Simulation summary

Within r2SCAN, ruthenium grain-boundary diffusion along the CSL Σ5 (210)[001] symmetric tilt boundary in face-centred cubic copper (remark: this method missed its lab check) is found to have an activation energy for migration of the Ru–vacancy pair on Cu sites along [001] of 0.67 eV, an activation energy for migration of the Ru–vacancy pair on Cu sites along [12̄0] of 0.83 eV, a diffusion barrier of the Ru interstitial or interstitialcy along [001] of 1.22 eV and a diffusion barrier of the Ru interstitial or interstitialcy along [12̄0] of 1.53 eV.
Within r2SCAN, Ru diffusion along the coincidence interface of Cu(111) with Ti(0001) (matched at 4:3 surface cells, rotated by 30°, Ti strained by -0.6% and -0.6%) (remark: this method missed its lab check; an idealized interface; metastable, as the host can rebuild around the defect) is found to have an activation energy for migration of the Ru–vacancy pair on Cu sites along [1̄01] of 1.12 eV and an activation energy for migration of the Ru–vacancy pair on Cu sites along [12̄1] of 1.12 eV.